{"formula": "(130)-oriented CuO2Ti4 surface", "sg": "Cmcm", "xc": "BEEF-vdW, on RPBE's structures", "adsorption energy of H by BEEF-vdW [eV]": -1.09}
{"formula": "(011)-oriented orthorhombic PtSi surface", "sg": "Pnma", "case": "slab: large", "xc": "BEEF-vdW, on RPBE's structures", "adsorption energy of H by BEEF-vdW [eV]": -0.63, "adsorption energy of CO by BEEF-vdW [eV]": -0.49, "adsorption energy of H less that of CO by BEEF-vdW [eV]": -0.13}
{"formula": "(001)-oriented AsHfSi surface", "sg": "P4/nmm", "case": "slab: large", "xc": "BEEF-vdW, on RPBE's structures", "adsorption energy of H by BEEF-vdW [eV]": -0.22}
{"formula": "(131)-oriented C3ScTa2 surface", "sg": "C2/m", "xc": "BEEF-vdW, on RPBE's structures", "adsorption energy of H by BEEF-vdW [eV]": -0.18}